{"compound": "ZrTiFe2Ir2Ga2", "space_group": "P-4m2, no. 115", "method": "HSE06 hybrid DFT", "calculated band gap [eV]": 1.3}
{"compound": "Sb2CuTe4", "space_group": "P3m1, no. 156", "method": "r2SCAN+rVV10", "enthalpy of formation [eV atom⁻¹]": 0.0}
{"compound": "Be2AlGaSi2P6", "space_group": "P1", "method": "r2SCAN meta-GGA", "average volume per atom [Å3/atom]": 18}
{"compound": "CdAg3", "space_group": "Cmcm, no. 63", "method": "HSE06 hybrid DFT", "remark": "doubtful: it includes the strain energy of another functional's geometry", "enthalpy of formation [eV atom⁻¹]": 0.0}